First-principles data

r2SCAN molecular dynamics predicts that the recoil ejection of SiCl from the surface of Si(100)-(2×1), with one Cl on each dimer atom (kick 50° from the outward normal at a random open azimuth to the group SiCl as a whole, which has 3 Si-Si bonds to the surface and whose Si lies 1.94 Å below the highest atom, 1.18 nm² cell at 0 K, one trajectory after a recoil of 8.587 eV) (remark: may be off, as the trajectory didn't conserve energy well) has a potential energy gained by the system at time 589.18 fs of 6.83 eV. r2SCAN molecular dynamics gives the recoil ejection of MoF2 from the surface of (110)-oriented molybdenum with 4.8 × 10¹⁴ fluorine atoms/cm² added to its bare surface (kick along the outward normal to the group MoF2 as a whole with ligands that it shared with its neighbours, which has 10 Mo-Mo and 4 F-Mo bonds to the surface and whose Mo lies 1.37 Å below the highest atom, 0.84 nm² cell at 0 K, one trajectory after a recoil of 10.04 eV) a potential energy gained by the system at time 14.84 fs of 1.74 eV, a potential energy gained by the system at time 30.23 fs of 3.69 eV, a potential energy gained by the system at time 50.04 fs of 5.14 eV, a potential energy gained by the system at time 69.48 fs of 5.97 eV, a potential energy gained by the system at time 95.64 fs of 6.95 eV and a potential energy gained by the system at time 125.06 fs of 7.54 eV. r2SCAN molecular dynamics gives the recoil ejection of F from the surface of initially bare Al(111), then modified (added F: 21.8 per nm²) (kick along the outward normal to the F atom, which has 2 F-Al bonds to the surface and is outermost, 0.83 nm² cell at 0 K, one trajectory after a recoil of 9.782 eV) (remark: the fragment may still share charge with the slab where its flight was stopped) a potential energy gained by the system at time 5.53 fs of 1.30 eV, a potential energy gained by the system at time 11.71 fs of 3.37 eV, a potential energy gained by the system at time 17.67 fs of 4.76 eV, a potential energy gained by the system at time 26.07 fs of 5.93 eV, a potential energy gained by the system at time 36.06 fs of 6.63 eV and a potential energy gained by the system at time 45.71 fs of 6.87 eV. r2SCAN molecular dynamics predicts that the recoil ejection of OH from the surface of hydroxylated anatase TiO2(001), with 4.7 terminal OH per nm² (kick along the outward normal to the group OH as a whole, which has 1 O-Ti bond to the surface and whose O lies 0.75 Å below the highest atom, 1.28 nm² cell at 0 K, one trajectory after a recoil of 5.724 eV) has a potential energy gained by the system at time 6.93 fs of 1.17 eV, a potential energy gained by the system at time 15.15 fs of 2.55 eV, a potential energy gained by the system at time 24.15 fs of 3.64 eV, a potential energy gained by the system at time 37.65 fs of 4.45 eV and a potential energy gained by the system at time 54.15 fs of 4.78 eV. r2SCAN molecular dynamics predicts that one impact of a neutral 25 eV Cl atom on amorphous SiO₂ with 1.4 free OH groups per nm² (incident along the normal, on a line that passes 0.34 Å from O 0.6 Å below the top and 1.46 Å from Si 1.2 Å below the top, slab at 0 K, depths below the host's highest atom, negative above it) (remark: one trajectory, not a mean; a learned potential made the glass) has a potential energy gained by the system at time 37.7 fs of 6.90 eV, a potential energy gained by the system at time 53.5 fs of 9.75 eV, a potential energy gained by the system at time 95.8 fs of 12.01 eV, a potential energy gained by the system at time 170 fs of 12.10 eV, a potential energy gained by the system at time 207.2 fs of 11.76 eV and a potential energy gained by the system at time 265.7 fs of 9.61 eV. r2SCAN molecular dynamics gives the recoil ejection of HfCl from the surface of amorphous HfO2 with 6.7 OH per nm², then modified (added HCl: 0.8 per nm²) (kick along the outward normal to the group HfCl as a whole, which has 6 Hf-O bonds to the surface and whose Hf lies 3.26 Å below the highest atom, 1.19 nm² cell at 0 K, one trajectory after a recoil of 20.41 eV) (remark: may be off, as the trajectory didn't conserve energy well; a learned potential made the glass) a potential energy gained by the system at time 13.3 fs of 2.39 eV, a potential energy gained by the system at time 25.3 fs of 4.85 eV, a potential energy gained by the system at time 41.8 fs of 7.38 eV, a potential energy gained by the system at time 59.8 fs of 8.75 eV, a potential energy gained by the system at time 79.3 fs of 10.43 eV and a potential energy gained by the system at time 101.8 fs of 11.08 eV. r2SCAN molecular dynamics predicts that the recoil ejection of GeCl2 from the surface of bare p(2×2) buckled-dimer (100) surface of germanium modified by adding 12.5 chlorine atoms per square nanometer (kick along the outward normal to the group GeCl2 as a whole, which has 2 Ge-Ge bonds to the surface and whose Ge lies 1.46 Å below the highest atom, 1.28 nm² cell at 0 K, one trajectory after a recoil of 3.313 eV) has a potential energy gained by the system at time 386.46 fs of 2.65 eV, a potential energy gained by the system at time 493.64 fs of 2.39 eV and a potential energy gained by the system at time 605.27 fs of 2.48 eV. r2SCAN molecular dynamics predicts that the recoil ejection of H from the surface of rearranged form of amorphous InGaZnO4 with OH (kick along the outward normal to the H atom, which has 1 H-O bond to the surface and is outermost, 1.16 nm² cell at 0 K, one trajectory after a recoil of 6.049 eV) (remark: a learned potential made the glass) has a potential energy gained by the system at time 1.67 fs of 1.80 eV, a potential energy gained by the system at time 3.85 fs of 3.89 eV, a potential energy gained by the system at time 7.53 fs of 4.85 eV and a potential energy gained by the system at time 15.1 fs of 5.14 eV. r2SCAN molecular dynamics gives one impact of a neutral 25 eV F atom on bare Ru(0001) (incident along the normal, on a line that passes 0.77 Å from Ru at the top and 1.30 Å from Ru 2.0 Å below the top, slab at 0 K, depths below the host's highest atom, negative above it) (remark: one trajectory, not a mean) a potential energy gained by the system at time 28.3 fs of 0.20 eV, a potential energy gained by the system at time 33 fs of 0.72 eV, a potential energy gained by the system at time 37.6 fs of 1.96 eV, a potential energy gained by the system at time 46.8 fs of 2.75 eV, a potential energy gained by the system at time 51.6 fs of 3.18 eV and a potential energy gained by the system at time 92.7 fs of 6.93 eV. r2SCAN molecular dynamics predicts that the recoil ejection of As from the surface of clean (110) surface of In₀.₅Ga₀.₅As (kick 25° from the outward normal at a random open azimuth to the As atom, which has 2 As-In and 1 As-Ga bonds to the surface and is outermost, 1.46 nm² cell at 0 K, one trajectory after a recoil of 7.719 eV) has a potential energy gained by the system at time 156.65 fs of 5.56 eV, a potential energy gained by the system at time 197.37 fs of 5.95 eV and a potential energy gained by the system at time 252.64 fs of 6.17 eV. r2SCAN molecular dynamics gives the recoil ejection of Zn from the surface of wz-ZnO(101̄0) surface, modified from bare by replacing O with 2 Cl (1.5 nm⁻²) (kick along the outward normal to the Zn atom, which has 2 Zn-O and 2 Zn-Cl bonds to the surface and lies 2.85 Å below the highest atom, 1.34 nm² cell at 0 K, one trajectory after a recoil of 13.85 eV) a potential energy gained by the system at time 8.43 fs of 1.06 eV, a potential energy gained by the system at time 17.53 fs of 2.31 eV, a potential energy gained by the system at time 25.57 fs of 2.04 eV, a potential energy gained by the system at time 35.45 fs of 2.45 eV, a potential energy gained by the system at time 45.85 fs of 4.09 eV and a potential energy gained by the system at time 55.38 fs of 4.99 eV. r2SCAN molecular dynamics predicts that the recoil ejection of Co from the surface of bare Co(0001) (kick 50° from the outward normal at a random open azimuth to the Co atom, which has 9 Co-Co bonds to the surface and is outermost, 0.63 nm² cell at 0 K, one trajectory after a recoil of 8.514 eV) has a potential energy gained by the system at time 15.34 fs of 1.38 eV, a potential energy gained by the system at time 31.28 fs of 2.32 eV, a potential energy gained by the system at time 43.98 fs of 2.59 eV, a potential energy gained by the system at time 57.28 fs of 3.50 eV, a potential energy gained by the system at time 74.25 fs of 4.38 eV and a potential energy gained by the system at time 93.28 fs of 5.08 eV.